| formula | space group | theory | B0 [GPa] |
|---|---|---|---|
| BaBi4Ti4O15 | Cmc21 | r2SCAN+U | 81 |
| YHf2N4 | I-42d, tetragonal | r2SCAN meta-GGA | 155 |
| Co3BeSi2 | Cmmm, orthorhombic | r2SCAN meta-GGA | 236 |
| Hf12CdPbGe4C6 | P-6, hexagonal | r2SCAN meta-GGA | 152 |
| Na3MoO5 | P42/ncm | r2SCAN+U | 43 |
| CuTiRuO6 | Cmmm, orthorhombic | r2SCAN meta-GGA | 214 |
| hexagonal MnFeP | P-62m, hexagonal | r2SCAN meta-GGA | 189 |
| AlPoI | P21/c, monoclinic | r2SCAN+rVV10 | 17 |
| RbAg(OH)4 | C2/m, monoclinic | r2SCAN+rVV10 | 33 |
| Mg2SnTe3 | P63/mmc, hexagonal | r2SCAN+rVV10 | 50 |
| Nb14O17 | Cmmm, orthorhombic | r2SCAN meta-GGA | 216 |
| Mg5MnO6 | C2/m | r2SCAN+U | 165 |
| C4H2B3N3 | R3m | r2SCAN+rVV10 | 133 |
| Y2CuScO6 | P-1, triclinic | r2SCAN meta-GGA | 167 |
| Ta2Mn2Co3NiSb4 | C2, monoclinic | r2SCAN meta-GGA | 144 |
| ThGe | Fm-3m, cubic | r2SCAN meta-GGA | 91 |
| V3As2O9 | P4bm, tetragonal | r2SCAN+U | 47 |
| Ir2Si | P2/m, monoclinic | r2SCAN meta-GGA | 305 |
| PdAuRe2N4 | Pm, monoclinic | r2SCAN meta-GGA | 267 |
| HfGeTe4 | Cmc21, orthorhombic | r2SCAN+D4 | 26 |
| MgHf2TiN4 | P3121, trigonal | r2SCAN meta-GGA | 250 |
| Bi2Mn(TeO6)(SeO4)2 | P-31c | r2SCAN+rVV10 | 50 |
| Mn8Fe3H22 | P-43m, cubic | r2SCAN meta-GGA | 81 |
| CsY3Ru8Ge4Si2As2 | P4/mmm, tetragonal | r2SCAN meta-GGA | 90 |